Formula, Space group, Case, Functional, Remark, Result
gaseous Ir(acac)2, -, name: bis(acetylacetonato)iridium, ωB97M-V//ωB97X-D3(BJ), -, Ir 5d AO contribution to the excess-electron MO (optimized anion) 88 %; O 2p AO contribution to the excess-electron MO (optimized anion) 7 %; C 2p AO contribution to the excess-electron MO (optimized anion) 4 %; root-mean-square orbital radius r_rms of the excess electron (relaxed anion) 1.4 Å
CuAl₂, "I4/mcm, tetragonal", "Fᵢ diffusion, in the (001) plane, where transport is slowest", PBEsol + harmonic transition-state theory on rescaled r²SCAN geometries and vibrations, not checked against measurements, log₁₀ D (D in m²/s) at 100 °C -23.1; log₁₀ D (D in m²/s) at 400 °C -15.5; log₁₀ D (D in m²/s) at 800 °C -12.0; Arrhenius activation energy E_a of diffusion at 400 °C 1.26 eV; log10 of the diffusion pre-exponential factor D_0 (m²/s) at 400 °C -6.1
α-Al₂O₃, -, "native Al interstitial (Alᵢ), charge -2, spin 1/2, about C3 symmetry, nucleus: Al with 3 O at 1.89 Å, part of the defect and with the most spin", PBEsol on HSE06 geometries, the state is in doubt; the isotropic part lacks core polarization, ²⁷Al isotropic hyperfine coupling constant 390 MHz; ²⁷Al anisotropic hyperfine constant b (A∥ = a + 2b) 49.3 MHz
ScAl₇N₈, "Cm, monoclinic", "Cr at an interstitial site (Crᵢ), chemically ordered alloy, elemental reservoirs (Δμ_i = 0 for all species)", hybrid DFT (HSE06), a lower state may be missing; not converged with the cell's size; a hybrid suits this metal reservoir poorly; not checked against measurements, ΔE_f(q = -1) with the Fermi energy at the VBM 11.40 eV
bare (111) face of copper, -, "reaction [C6H12S]H* + RuO4 → [C6H12S]ORuO2(OH)* at a full inhibitor layer of hexanethiol (bound by HexSH → C6H13S* + ½ H2; 6.1 per nm²), 10 Pa gas pressure, 1.48 nm² cell", transition-state theory on r²SCAN+rVV10, "not checked against measurements; from a constrained structure, not a true saddle; other bonds change too; the top may be a constrained point on the way into the layer; with estimated vibrations", "lg(k_rev/s⁻¹), T = 250 °C -11.7"
AlAs, "F4̄3m, cubic", "Ga substituting for Al at the (110) antiphase boundary, after in-plane rigid-body translation from the ideal configuration, in the 0 charge state", DFT (r2SCAN), not checked against measurements, "E_seg at the site nearest the fault plane, negative for binding -0.387 eV"
a-GaZnO (Ga:Zn = 5:1), -, "Ga atom (bonded to 5 O at 1.87 to 1.99 Å), undefected host, quenched structure no. 2", HSE06 on r²SCAN geometries, such values missed their lab check; a learned potential made the glass, ⁷¹Ga quadrupolar coupling constant C_Q -14.3 MHz
CoSi₂, "Fm3̄m, cubic", "unsupported (110) film with a thickness of 1.88 nm, made, 10 ML, T = 300 K, I ∥ [001]", RPBE on rescaled r²SCAN geometries, not checked against measurements, conductance per unit width in the ballistic limit 11.5 G₀/nm; ballistic Landauer conductance per cross-sectional area G/A 0.469 ×10¹⁵ S/m²; per-area ballistic conductance ratio (G/A)/(G/A)_bulk 0.596; electrical conductivity normalized to the bulk value for the same constant relaxation time 0.354
solid Ga(C7H9N)Cl2H (C7H9N has SMILES Cc1cncc(C)c1), -, 4 formula units per primitive cell of the P21/c molecular crystal, rev-vdW-DF2, this method missed its lab check on differences between like compounds; this functional's sublimation energies depend on the pseudopotentials, E_sub (no ZPE or thermal corrections) 121.3 kJ/mol; latent heat of sublimation at 298 K 114.9 kJ/mol; E(unrelaxed isolated molecule) − E(crystal per molecule) 126.8 kJ/mol; monomer relaxation energy E(optimized) − E(crystal geometry) -5.5 kJ/mol
"zinc-blende SiC (3C, F-43m) with 6.25% Al substitution on the Si sublattice (3.0×10²¹ dopants/cm³)", -, "non-SOC calculation, ordered array of neutral impurities, host at its undoped r2SCAN lattice constants", TASK on r²SCAN geometries, not checked against measurements, free-hole-to-acceptor ratio p/N_A 1
a-InZnO (In:Zn = 1:3), -, "O atom (bonded to 2 In and 2 Zn; 3.13 Å from the defect) at an O vacancy (charge 0; the missing O was bonded to 1 In and 3 Zn; nearest metals Zn at 1.7 Å, Zn at 1.9 Å, In at 2.2 Å, Zn at 2.4 Å and Zn at 3.1 Å)", DFT (r2SCAN), not checked against measurements; a learned potential made the glass; it may ionize in a larger cell; with the core hole its sign may differ, "O 1s binding energy shift without final-state effects, relative to the O average in the defect-free film 0.21 eV; initial-state ΔBE(O 1s) vs. the same atom without the defect 0.13 eV"
isolated system of one neutral tin atom and one neutral tungsten atom, -, "lowest state found, impact parameter b = 0, vs. E_cm", scalar-relativistic PBE0, "not checked against measurements; lacks spin-orbit coupling, which matters here", r_min(E = 1 eV) 2.065 Å; r_min(E = 3 eV) 1.958 Å; r_min(E = 10 eV) 1.766 Å; r_min(E = 30 eV) 1.533 Å; r_min(E = 100 eV) 1.245 Å
"Be:Hf₀.₅Zr₀.₅O₂ in the antipolar Pbca phase, 9.38 cation% Be, with compensating V_O on 4.69% of O sites", -, "unstressed, disorder represented by a single Zr₁₅Hf₁₄Be₃O₆₁ quasirandom cell", HSE06 on r²SCAN+rVV10 geometries, not checked against measurements, computed E_gap (counting any defect levels) 5.37 eV
"rupture of the Si–O bond of Si(OH)₂F-OSiH₃ (a molecular model of SiO₂) on water attack assisted by 1,2-diaminoethane in aqueous medium", -, "3 added explicit waters, c(etchant) = 1 mol/L, associative path instead of the lowest path located", ωB97M-V/C-PCM//B3LYP-D4, this method missed its lab check, maximum Gibbs energy rise from the reactants or any minimum to a later transition state at 25 °C 54.1 kJ/mol
hydrogen-terminated silicon (111) with one Si-H bond per top-layer atom, -, "etch step (*Si)3Si(NH2) + HCl(g) → (*Si)2SiCl(NH2) + *SiH (HCl breaking the Si-Si back bond), 1.15 nm² surface cell", r²SCAN+rVV10, "its k-points omit Γ, so the gap may be too wide", highest occupied orbital energy of the initial slab on the absolute vacuum scale -4.80 eV; slab LUMO energy vs. vacuum before the reaction step -3.37 eV
3R-MoS2, R3m, Si on Mo's site, DD-RSH-CAM, -, ZPL of the conduction-band-to-defect transition (initial charge state -1) 0.75 eV; reorganization energy for electron capture by the q = -1 defect 0.09 eV; average phonon energy for electron capture in charge state -1 31 meV; lower limit on the Huang–Rhys factor for electron capture by a center of charge -1 2.9; classical electron capture barrier for charge state -1 1.22 eV; luminescence band maximum for radiative capture of an electron by the defect with charge -1 0.66 eV
AlCl adsorbed on Mo(321), -, surface cell area 1.11 nm², optB88-vdW//rev-vdW-DF2, not checked against measurements, integral adsorption energy per adsorbate at 0.9 nm⁻² (negative if bound) -3.48 eV; integral adsorption energy per adsorbate at 1.8 nm⁻² (negative if bound) -3.49 eV; integral adsorption energy per adsorbate at 2.7 nm⁻² (negative if bound) -3.49 eV; integral adsorption energy per adsorbate at 3.6 nm⁻² (negative if bound) -3.45 eV; integral adsorption energy per adsorbate at 5.4 nm⁻² (negative if bound) -3.17 eV
gaseous WO(OH), -, name: hydroxooxotungsten, PBE0-D3(BJ)//ωB97X-D3(BJ), not checked against measurements; a ground state's spin is unsure, adiabatic electron affinity (EA_a) 1.25 eV; vertical photodetachment energy of the anion 1.35 eV
LiNi₂Si, "Fm3̄m, cubic", -, PBEsol + Boltzmann transport, the same calculation in r2SCAN missed its lab check, "phonon-limited electron mean free path at 295 K, calculated as ρλ divided by the phonon-limited resistivity 10.6 nm; current-weighted electron MFP at 295 K 14.3 nm"
NiSi, "Pnma, orthorhombic", "W diffusion by exchange with a vacancy, substitutional on the Ni site, paired with a Ni vacancy, b < a < c setting", optB86b-vdW on r²SCAN geometries, the same calculation in r2SCAN missed its lab check, E_a for diffusion at constant c_v 1.98 eV
cleavage of the Si–H bond in the SiH(SiH₃)₂–H cluster model of silicon by F⁻ in aqueous solution, -, "no further explicit waters, etchant at 1 mol/L", ωB97M-V/C-PCM//B3LYP-D4, "this method missed its lab check; with so few waters the separated reactants lie too high, so the etchant seems too reactive", "Gibbs free energy of association of the separated reactants into the reactant complex at 25 °C 15.7 kJ/mol; relative Gibbs energy of the post-reaction complex (25 °C, separated reactants as zero) 60.3 kJ/mol"
β-Si₃N₄(0001) with 6.0 × 10¹⁴ cm⁻² OH and 6.0 × 10¹⁴ cm⁻² NH, -, "reaction OH* + BuSH → SBu* + H2O (BuSH = butanethiol), 1.50 nm² supercell", HSE06-D3(BJ)//r²SCAN+rVV10, not checked against measurements; the slab has a lower form, "energy change of reaction from isolated reactants to adsorbed products 0.17 eV; reaction energy from the separated reactants to the separated products 0.60 eV; energy of the separated products relative to the separated reactants, with surface annealing 0.19 eV; product desorption energy 0.43 eV"
gas-phase dissociative electron attachment e⁻ + Sn(NMe2)4 → Sn(NMe2)3 + NMe2⁻, -, -, ωB97M-V//ωB97X-D3(BJ), not checked against measurements, thermodynamic threshold (T = 0 K) 1.96 eV
Hf(OMe)4 adsorbed on amorphous SiO2 with 2.1 OSiMe3 and 2.1 OH per nm², -, molecularly adsorbed at 0.69 per nm², HSE06-D3//r²SCAN+rVV10, "not checked against measurements; one small patch, and a learned potential made the glass; counts from the monomer, though the vapour can be largely dimers; the surface is metastable, as it has a lower form; at best metastable, as a reacted form is lower in r2SCAN+rVV10", E_ads (negative for stable adsorption) -1.20 eV
"GaN, layered hexagonal, buckling suppressed by constraint, Gd dopant on 8.33% of cation sites", -, "in-plane cell vectors of the wurtzite phase's (0001) plane scaled by -1% biaxial strain, one special quasi-random Ga₄₄Gd₄N₄₈ cell", DFT (LDA), not checked against measurements, lattice constant a 3.177 Å; c-axis lattice parameter 5.277 Å
interstitial F in amorphous In-Ga-Zn oxide (In:Ga:Zn = 5:1:3), -, "charge -1, as a fluoride ion, with F bonded to Ga at 1.99 Å, In at 2.21 Å", DFT (r2SCAN), a learned potential made the glass, "highest local vibrational mode frequency of the defect (harmonic, frozen host) 390 1/cm; Bader charge q_Bader of that F -0.81 e"
InGaZnO₄ (amorphous), -, "interstitial H (charge 0; as H on metal; nearest metals Zn at 1.7 Å, Zn at 2.7 Å, Zn at 2.8 Å, Ga at 2.9 Å and Zn at 3.0 Å)", LAK on r²SCAN geometries, not checked against measurements; a learned potential made the glass; this form is never the stable one in HSE06, "RMS field spread σ_B of the whole In, Ga and H EPR hyperfine pattern about its center of gravity 18.7 mT; rms EPR linewidth ΔB_rms (whole pattern, In, Ga and H hyperfine structure, top-contributing nucleus left out) 3.2 mT; PR_spin (fraction of cell, ≈170 atoms) 0.032"
"the aqueous conversion of [VO(C2H5NO2)(OH)2(H2O)2]⁺ (distorted octahedral, singlet, ligand bound by 1 carboxyl O, protonated at amine N) to [VO(C2H5NO2)(OH)2]⁺ (tetrahedral, singlet, ligand bound by 1 carboxyl O, protonated at amine N)", -, "balanced by liquid water; ligand, in any protonation state: glycinate", r²SCAN-D4/SMD//B3LYP-D4 with no outer waters, not checked against measurements, ΔG° at 25 °C -1.5 kJ/mol
aqueous species MoO₃(C₂H₄NO₂)(H₂O)⁻, -, "distorted octahedral, singlet, ligand bound by 1 amine N and 1 carboxyl O; ligand, in any protonation state: glycinate", ωB97M-V/SMD//B3LYP-D4 with no outer waters, -, ε_HOMO -9.914 eV; LUMO energy (may be a diffuse state) 0.786 eV; ΔG_solv (implicit solvent) -377.0 kJ/mol; μ (center-of-mass origin) 14.02 D
Si(OSiH₃) + F⁺ dissociation channel of isolated SiF(OSiH₃)⁺, -, -, ωB97M-V//ωB97X-D3(BJ), not checked against measurements, dissociation energy D_0 14.50 eV
reaction Ru(chd)* → Ru* + chd* on Ru(10-15), -, "chd: 1,3-cyclohexadiene", harmonic transition-state theory on rev-vdW-DF2, this method missed its lab check on barriers, "base-10 logarithm of the forward reaction rate constant in s⁻¹ at 200 °C 6.8; base-10 logarithm of the forward reaction rate constant in s⁻¹ at 300 °C 8.0; base-10 logarithm of the forward reaction rate constant in s⁻¹ at 400 °C 8.8; lg(k_rev/s⁻¹) at 300 °C, site-normalised, unit coverages 8.0"
"amorphous MoO₃ slab with a surface OH density of 4.1 per nm², modeling the native oxide on molybdenum", -, "reaction Ru(tmm)(CO)3 → Ru(tmm)(CO)2* + CO (Ru(tmm)(CO)3 = tricarbonyl(trimethylenemethane)ruthenium) at a full inhibitor layer of 3-hexyne (bound by hexyne + H* → C6H11*; 2.7 per nm²), 1.46 nm² supercell", rev-vdW-DF2//r²SCAN+rVV10, not checked against measurements; an unconfirmed saddle; one patch of a glass that a learned potential made, "transition-state energy referenced to the reactants at infinite separation 1.55 eV; surface reaction barrier starting from the adsorbed state 2.03 eV; ΔE_TS = E_TS(with inhibitor) − E_TS(without inhibitor), best site on each surface 0.34 eV"